DFT results

tetragonal ZrSnSi2O8 (I-4, no. 82), 1/1 superlattice by rigid-ion Morse (force field) → G_H 112.9 GPa, Young's modulus E in the Hill approximation 291.6 GPa, highest Γ-point phonon frequency of the simulation cell 914.6 cm^-1, Poisson's ratio (Voigt–Reuss–Hill average) 0.291, longitudinal wave velocity of the polycrystalline aggregate 8.367 km s⁻¹, transverse wave speed c_T in a polycrystalline solid 4.543 km s⁻¹
Nb2SnSiAs2 (P-4m2), 1 + 1 superlattice by LDA → mean density of states in a window of roughly ±0.4 eV centred on E_F 0.308 states/eV per atom
Po2Bi2S, nanosheet, bilayer, parallel stacking, Po over S by r2SCAN+D4 → calculated E_g^dir 0.756 eV
MgHgCd2Se4 (I-4), 1 + 1 superlattice by PET-OMat-S+D3(BJ) (machine-learned potential) → V/N 28.1 Å³ per atom